DFT results

## α-cristobalite SiO2(101) with 4.9 single silanols per nm², reaction O-BCl2* + NH3 → O-BCl(NH2)* + HCl (co-reactant's ligand exchange; following O-H* + BCl3 → O-BCl2* + HCl; the grafted B is bonded to one O of the surface), 1.63 nm² cell
transition-state theory on ωB97M-V//r²SCAN+rVV10 results
remark: r2SCAN+rVV10 missed its lab check on barriers; the products lie above the transition state
log10 of the number of barrier crossings per second per free site from the gas at 1 Torr, 400 °C: 4.4
log10 of the rate constant in s⁻¹ from the adsorbed state at 100 °C: -0.3
log10 of the rate constant in s⁻¹ from the adsorbed state at 200 °C: 2.6
log10 of the rate constant in s⁻¹ from the adsorbed state at 300 °C: 4.5
log10 of the rate constant in s⁻¹ from the adsorbed state at 400 °C: 5.9

## otherwise H-covered GaN(0001), reaction In(CH3)3(g) + NH2* → NH(In(CH3)2)* + CH4(g) (exchange with a surface group; the two bonds swap partners) at a surface Ga atom, H on three top atoms in four, a neighbouring Ga bears H, 1.05 nm² cell
transition-state theory on r²SCAN+rVV10 results
remark: not checked against measurements; a higher saddle may lie on the way; the saddle covers only a later part of the step; the surface rearranged as it relaxed
log10 of the number of barrier crossings per second per free site from the gas at 1 Torr, 900 °C: 4.2
log10 of the number of barrier crossings per second per free site from the gas at 1 Torr, 1100 °C: 3.6
log10 k (s⁻¹) for barrier crossing starting from an intermediate, 700 °C: 4.6
log10 k (s⁻¹) for barrier crossing starting from an intermediate, 900 °C: 6.0
log10 k (s⁻¹) for barrier crossing starting from an intermediate, 1100 °C: 7.1

## otherwise H-covered Si(001)-2×1, reaction SiH3Cl(g) → SiH3* + Cl* (dissociative adsorption; SiH3 goes to the Ge atom and Cl to the Si atom) at the two atoms of one dimer (bare Si and bare Ge), 2.36 nm² cell
transition-state theory on RPBE//r²SCAN+rVV10 results
remark: r2SCAN+rVV10 missed its lab check on barriers
log10 of the number of barrier crossings per second per free site from the gas at 1 Torr, 400 °C: -1.4
log10 of the number of barrier crossings per second per free site from the gas at 1 Torr, 600 °C: -0.6
log10 of the number of barrier crossings per second per free site from the gas at 1 Torr, 800 °C: 0.0
log10 of the number of barrier crossings per second per free site from the gas at 1 Torr, 1000 °C: 0.4

## mono-H-terminated Si(100)-(2×1) (one H bonded to each dimer atom), etch step H2O2(g) → H2O (near the surface, with no covalent bond to it) + O (on its neighbour Si and a further Si), with the surface's Si-Si parted (the first reaction of H2O2 near the Si-Si back bond of (*Si)2(*SiH)SiH), 1.18 nm² cell
transition-state theory on r²SCAN+rVV10 results
remark: this method missed its lab check on barriers; another bond may react more easily
common logarithm of the reaction frequency per free site in s⁻¹ at 25 °C, gas supplied at 1 Torr: -5.3
common logarithm of the reaction frequency per free site in s⁻¹ at 250 °C, gas supplied at 1 Torr: -2.1
common logarithm of the reaction frequency per free site in s⁻¹ at 600 °C, gas supplied at 1 Torr: -0.2
log10 of the rate constant (s⁻¹) from the adsorbed state at 25 °C: 0.3
log10 of the rate constant (s⁻¹) from the adsorbed state at 250 °C: 5.3
log10 of the rate constant (s⁻¹) from the adsorbed state at 600 °C: 7.9

## bare a-InGaZnO4, etch step CH3F(g) → CH3 (on 1 O) + F (on 1 In and 1 Zn) (CH3F breaking its C-F bond), 1.16 nm² cell
transition-state theory on r²SCAN+rVV10 results
remark: not checked against measurements; one patch of a glass that a learned potential made
common logarithm of the reaction frequency per free site in s⁻¹ at 250 °C, gas supplied at 1 Torr: -6.8
common logarithm of the reaction frequency per free site in s⁻¹ at 600 °C, gas supplied at 1 Torr: -3.1
log10 of the rate constant (s⁻¹) from the adsorbed state at 25 °C: -15.9
log10 of the rate constant (s⁻¹) from the adsorbed state at 250 °C: -4.0
log10 of the rate constant (s⁻¹) from the adsorbed state at 600 °C: 2.4

## clean Si(001)-2×1 with a single Sb atom at the nearest non-bonded equivalent surface site, reaction SiH4(g) → SiH3* + H* (dissociative adsorption) at the two atoms of one dimer (bare Si and bare Si), 2.36 nm² cell
transition-state theory on r²SCAN+rVV10 results
remark: this method missed its lab check on barriers
log10 of the number of barrier crossings per second per free site from the gas at 1 Torr, 400 °C: 3.4
log10 of the number of barrier crossings per second per free site from the gas at 1 Torr, 600 °C: 3.3
log10 of the number of barrier crossings per second per free site from the gas at 1 Torr, 800 °C: 3.3
log10 of the number of barrier crossings per second per free site from the gas at 1 Torr, 1000 °C: 3.3
log10 of the rate constant in s⁻¹ from the adsorbed state at 400 °C: 10.4
log10 of the rate constant in s⁻¹ from the adsorbed state at 600 °C: 10.7

## β-Si3N4(0001) with 6.0 NH2 and 6.0 NH per nm², reaction N-Hf(NH2)(NEtMe)2* + NH3 → N-Hf(NH2)2(NEtMe)* + HNEtMe (co-reactant's ligand exchange; following N-H* + Hf(NEtMe)4 → N-Hf(NEtMe)3* + HNEtMe and then N-Hf(NEtMe)3* + NH3 → N-Hf(NH2)(NEtMe)2* + HNEtMe; the grafted Hf is bonded to one NH and one NH2 of the surface), 1.50 nm² cell
transition-state theory on HSE06-D3(BJ)//r²SCAN+rVV10 results
remark: r2SCAN+rVV10 missed its lab check on barriers; the products lie above the transition state
log10 of the number of barrier crossings per second per free site from the gas at 1 Torr, 100 °C: -1.1
log10 of the number of barrier crossings per second per free site from the gas at 1 Torr, 200 °C: -0.4
log10 of the number of barrier crossings per second per free site from the gas at 1 Torr, 300 °C: 0.0
log10 of the number of barrier crossings per second per free site from the gas at 1 Torr, 400 °C: 0.4
log10 of the rate constant in s⁻¹ from the adsorbed state at 100 °C: 2.3
log10 of the rate constant in s⁻¹ from the adsorbed state at 200 °C: 4.4

## otherwise hydrogen-covered silicon (001)-(2×1) surface, reaction SiH2Cl2(g) → SiH2Cl* + Cl* (dissociative adsorption; SiH2Cl goes to the As atom and Cl to the Si atom) at the two atoms of one dimer (bare Si and bare As), 2.36 nm² cell
transition-state theory on HSE06-D3(BJ)//r²SCAN+rVV10 results
remark: r2SCAN+rVV10 missed its lab check on barriers; a barrierless path may exist; a lower path may exist
log10 of the number of barrier crossings per second per free site from the gas at 1 Torr, 400 °C: -0.3
log10 of the number of barrier crossings per second per free site from the gas at 1 Torr, 600 °C: 0.1
log10 of the number of barrier crossings per second per free site from the gas at 1 Torr, 800 °C: 0.4
log10 of the number of barrier crossings per second per free site from the gas at 1 Torr, 1000 °C: 0.7
log10 of the rate constant in s⁻¹ from the adsorbed state at 400 °C: 7.5
log10 of the rate constant in s⁻¹ from the adsorbed state at 600 °C: 8.5

## clean InP(001)-(2×4) with surface heterodimers, reaction SiH4(g) → SiH3* + H* (dissociative adsorption; SiH3 goes to the P atom and H to the In atom) at the two atoms of one dimer (bare In and bare P), 2.77 nm² cell
transition-state theory on RPBE//r²SCAN+rVV10 results
remark: r2SCAN+rVV10 missed its lab check on barriers
log10 of the number of barrier crossings per second per free site from the gas at 1 Torr, 400 °C: -4.3
log10 of the number of barrier crossings per second per free site from the gas at 1 Torr, 550 °C: -2.9
log10 of the number of barrier crossings per second per free site from the gas at 1 Torr, 700 °C: -1.9

## fluorinated rutile SnO2(110) (9.3 F/nm²), ligand transfer F* + BCl3 → Cl* + BFCl2, which hands Cl to a top Sn atom (originally bonded to 5 O and 1 F), 1.29 nm² cell
transition-state theory on rev-vdW-DF2//r²SCAN+rVV10 results
remark: r2SCAN+rVV10 missed its lab check on barriers; its electronic state is in doubt; sensitive to the slab's thickness
common logarithm of the reaction frequency per free site in s⁻¹ at 150 °C, gas supplied at 1 Torr: -2.6
common logarithm of the reaction frequency per free site in s⁻¹ at 250 °C, gas supplied at 1 Torr: -1.9
common logarithm of the reaction frequency per free site in s⁻¹ at 350 °C, gas supplied at 1 Torr: -1.4
log10 of the rate constant (s⁻¹) from the adsorbed state at 150 °C: 5.1
log10 of the rate constant (s⁻¹) from the adsorbed state at 250 °C: 6.3
log10 of the rate constant (s⁻¹) from the adsorbed state at 350 °C: 7.1

## fluorinated β-Ga2O3(010), with 11.6 F per nm², ligand transfer F* + CCl4 → Cl* + CFCl3, which hands Cl to a top Ga atom (originally bonded to 3 F and 2 O), 1.37 nm² cell
transition-state theory on r²SCAN+rVV10 results
remark: this method missed its lab check on barriers; the saddle may be that of another motion; the surface is metastable, as it has a lower form
common logarithm of the reaction frequency per free site in s⁻¹ at 150 °C, gas supplied at 1 Torr: 3.6
common logarithm of the reaction frequency per free site in s⁻¹ at 250 °C, gas supplied at 1 Torr: 3.3
common logarithm of the reaction frequency per free site in s⁻¹ at 350 °C, gas supplied at 1 Torr: 3.1
log10 of the rate constant (s⁻¹) from the adsorbed state at 150 °C: 7.7
log10 of the rate constant (s⁻¹) from the adsorbed state at 250 °C: 8.7
log10 of the rate constant (s⁻¹) from the adsorbed state at 350 °C: 9.4

## NH2- and H-covered AlN(10-10), each outermost Al bearing one NH2 and each outermost N one H, reaction N-AlMe2* + H → N-AlMe* + CH4 (ligand's removal by a hydrogen atom; following N-H* + AlMe3 → N-AlMe2* + CH4; the grafted Al is bonded to one N and one NH2 of the surface), 0.93 nm² cell
transition-state theory on rev-vdW-DF2//r²SCAN+rVV10 results
remark: not checked against measurements
log10 of the number of barrier crossings per second per free site from the gas at 1 Torr, 100 °C: -1.8
log10 of the number of barrier crossings per second per free site from the gas at 1 Torr, 200 °C: -0.3
log10 of the number of barrier crossings per second per free site from the gas at 1 Torr, 300 °C: 0.7
log10 of the number of barrier crossings per second per free site from the gas at 1 Torr, 400 °C: 1.5
log10 of the rate constant in s⁻¹ from the adsorbed state at 100 °C: 2.5
log10 of the rate constant in s⁻¹ from the adsorbed state at 200 °C: 4.8